{"compound": "rock-salt TaC", "space_group": "Fm-3m", "system": "(001) surface, 8.9 Å film", "method": "DFT (r2SCAN)", "density of states N(E) averaged over approximately EF ± 0.2 eV [states/eV per atom]": 0.274}
{"compound": "dicopper tin trisulfide (Cu₂SnS₃)", "system": "slab model of the (010) surface, ~11 Å thick, indexed on the ordered crystal's axes, outermost S replaced by Te", "method": "MS0", "density of states N(E) averaged over approximately EF ± 0.2 eV [states/eV per atom]": 0.140}
{"compound": "MgPt₂Zn₂Ga₂ (11-20) surface", "space_group": "R-3m, #166", "system": "10.8 Å slab", "method": "r2SCAN+D3(BJ)-ATM", "density of states N(E) averaged over approximately EF ± 0.2 eV [states/eV per atom]": 0.375}
{"compound": "HfV₂B₆", "space_group": "P6/mmm, #191", "method": "DFT (r2SCAN)", "density of states N(E) averaged over approximately EF ± 0.2 eV [states/eV per atom]": 0.370}
{"compound": "YAlSi (10-10) surface", "space_group": "P-62m, #189", "system": "18.1 Å slab", "method": "rMS-RPBEl", "density of states N(E) averaged over approximately EF ± 0.2 eV [states/eV per atom]": 0.477}
{"compound": "Sc2Se", "system": "(100) film, about 7 Å thick, with Lu for the outermost Sc", "method": "DFT (r2SCAN)", "density of states N(E) averaged over approximately EF ± 0.2 eV [states/eV per atom]": 0.903}
{"compound": "BaPd₂Sb₂ (100) surface", "space_group": "P4/nmm, #129", "system": "9.4 Å slab", "method": "HSE12s", "density of states N(E) averaged over approximately EF ± 0.2 eV [states/eV per atom]": 0.420}
{"compound": "LaPd₂Ga (11-20) surface", "space_group": "R-3m, #166", "system": "4.4 Å slab", "method": "rev-vdW-DF2", "density of states N(E) averaged over approximately EF ± 0.2 eV [states/eV per atom]": 0.433}
{"compound": "Pd₅Sn", "space_group": "C2/m, #12", "method": "HSE12", "density of states N(E) averaged over approximately EF ± 0.2 eV [states/eV per atom]": 0.320}
{"compound": "ScZr₂Zn₃ (101) surface", "space_group": "P4/mmm, #123", "system": "12.4 Å slab", "method": "r2SCAN+D3(BJ)+SOC", "density of states N(E) averaged over approximately EF ± 0.2 eV [states/eV per atom]": 0.800}
{"compound": "Ba2Cu6P3", "space_group": "P-62m", "system": "(10-10) surface, 20.0 Å film", "method": "DFT (r2SCAN)", "remark": "doubtful: the cells may differ in a second way, such as a distortion that only some of them made, so their differences needn't come from the stated change", "density of states N(E) averaged over approximately EF ± 0.2 eV [states/eV per atom]": 0.199}
{"compound": "TiNbSi", "space_group": "P-62m, #189", "method": "hybrid DFT (HSE06)", "density of states N(E) averaged over approximately EF ± 0.2 eV [states/eV per atom]": 0.442}
{"compound": "IrRhIn₂ (110) surface", "space_group": "Fm-3m, #225", "system": "9.1 Å slab", "method": "r2SCAN+SOC", "remark": "doubtful", "density of states N(E) averaged over approximately EF ± 0.2 eV [states/eV per atom]": 0.487}
{"compound": "Mg3RuRh2Sn3", "space_group": "P-62m", "system": "(10-10) surface, 19.5 Å film", "method": "r2SCAN+D3(BJ)-ATM", "density of states N(E) averaged over approximately EF ± 0.2 eV [states/eV per atom]": 0.475}
{"compound": "Ta₄Rh₅", "system": "slab model of the (100) surface, ~8 Å thick ({110} of the parent cubic lattice), outermost Rh replaced by Ru", "method": "DFT (r2SCAN)", "density of states N(E) averaged over approximately EF ± 0.2 eV [states/eV per atom]": 0.793}
{"compound": "BaCuSn₂", "space_group": "Cmcm, #63", "method": "MS-PBEl", "density of states N(E) averaged over approximately EF ± 0.2 eV [states/eV per atom]": 0.422}
{"compound": "Mg₂ScPd₂ (0001) surface", "space_group": "P-3m1, #164", "system": "11.0 Å slab", "method": "r2SCAN+SOC", "remark": "doubtful", "density of states N(E) averaged over approximately EF ± 0.2 eV [states/eV per atom]": 0.560}
{"compound": "MgAgBi (110) surface", "space_group": "F-43m, #216", "system": "11.7 Å slab", "method": "DFT-PBEsol", "density of states N(E) averaged over approximately EF ± 0.2 eV [states/eV per atom]": 0.231}
{"compound": "V₂Mo₂Al₃", "space_group": "R-3m, #166", "method": "hybrid DFT (HSE06)", "density of states N(E) averaged over approximately EF ± 0.2 eV [states/eV per atom]": 0.595}
{"compound": "Pt₂Ni", "space_group": "I4/mmm, #139", "method": "DFT-PBEsol", "density of states N(E) averaged over approximately EF ± 0.2 eV [states/eV per atom]": 1.530, "mean magnitude of the group velocity on the Fermi surface [10⁵ m/s]": 3.446, "spin polarization ratio near the Fermi energy [%]": -34.63, "maximum site-projected spin moment [μB]": 0.758, "μ_orb of the most magnetic element [μB]": 0.021}
{"compound": "AuIn₂SnBi (11-20) surface", "space_group": "P3m1, #156", "system": "6.8 Å slab", "method": "DFT (r2SCAN)", "density of states N(E) averaged over approximately EF ± 0.2 eV [states/eV per atom]": 0.377}
{"compound": "SrPd₂In (11-20) surface", "space_group": "R-3m, #166", "system": "11.5 Å slab", "method": "mBEEF", "density of states N(E) averaged over approximately EF ± 0.2 eV [states/eV per atom]": 0.556}
{"compound": "titanium monotelluride (TiTe)", "space_group": "P4/nmm, #129", "method": "rVV10", "density of states N(E) averaged over approximately EF ± 0.2 eV [states/eV per atom]": 0.827, "mean magnitude of the group velocity on the Fermi surface [10⁵ m/s]": 1.987}
{"compound": "Y5PtZn4", "space_group": "P4/mmm", "system": "(101) surface, 10.4 Å film", "method": "DFT (r2SCAN)", "density of states N(E) averaged over approximately EF ± 0.2 eV [states/eV per atom]": 0.834}
{"compound": "La₂Pd₄P₃ (100) surface", "space_group": "I-4m2, #119", "system": "4.2 Å slab", "method": "DFT (r2SCAN)", "density of states N(E) averaged over approximately EF ± 0.2 eV [states/eV per atom]": 0.630}
{"compound": "LiNi₂Si", "system": "slab model of the (110) surface, ~10 Å thick", "method": "DFT (r2SCAN)", "density of states N(E) averaged over approximately EF ± 0.2 eV [states/eV per atom]": 0.531}
{"compound": "RhPt₂", "system": "slab model of the (001) surface, approximately 12 Å thick, with Pd on the outermost Pt sites", "method": "DFT (r2SCAN)", "density of states N(E) averaged over approximately EF ± 0.2 eV [states/eV per atom]": 1.687}
{"compound": "rock-salt YSe", "space_group": "Fm-3m", "system": "(001) surface, 14.2 Å film", "method": "DFT (LDA)", "density of states N(E) averaged over approximately EF ± 0.2 eV [states/eV per atom]": 0.435}
{"compound": "Ta5Mo", "space_group": "Cmmm", "system": "(010) surface, 20.8 Å film", "method": "r2SCAN+rVV10+SOC", "density of states N(E) averaged over approximately EF ± 0.2 eV [states/eV per atom]": 1.139}
{"compound": "VMnFeAl", "space_group": "F-43m", "method": "rev-vdW-DF2", "density of states N(E) averaged over approximately EF ± 0.2 eV [states/eV per atom]": 0.748, "mean magnitude of the group velocity on the Fermi surface [10⁵ m/s]": 2.032, "spin polarization ratio near the Fermi energy [%]": -82.04, "maximum site-projected spin moment [μB]": 0.817}
{"compound": "MnRh5In4", "space_group": "P4/mmm", "system": "(101) surface, 9.3 Å film", "method": "DFT-PBEsol", "density of states N(E) averaged over approximately EF ± 0.2 eV [states/eV per atom]": 0.572, "spin polarization ratio near the Fermi energy [%]": 9.71, "maximum site-projected spin moment [μB]": 3.668}
{"compound": "Co₂NiCu (100) surface", "space_group": "I-4m2, #119", "system": "7.0 Å slab", "method": "DFT-PBEsol", "density of states N(E) averaged over approximately EF ± 0.2 eV [states/eV per atom]": 1.203, "spin polarization ratio near the Fermi energy [%]": -71.67, "maximum site-projected spin moment [μB]": 1.861}